{"compound": "IrCl(CO)3 adsorbed on Si-terminated IrSi(011) (axes b < a < c) precovered with 10.2 H per nm²", "system": "periodic surface cell of 1.57 square nanometres", "method": "rev-vdW-DF2", "remark": "the layer rearranges into a higher form than its reference, and a lower one may exist", "shortest Ir-Si distance (adsorbate Ir, surface Si) [Å]": 2.31, "nearest-neighbour distance from adsorbate Ir to surface Ir [Å]": 2.86, "shortest C-Ir distance (adsorbate C, surface Ir) [Å]": 1.96, "shortest Cl-Si distance (adsorbate Cl, surface Si) [Å]": 2.19, "longest intra-adsorbate Ir-C bond length [Å]": 2.22, "longest intra-adsorbate C-O bond length [Å]": 1.18}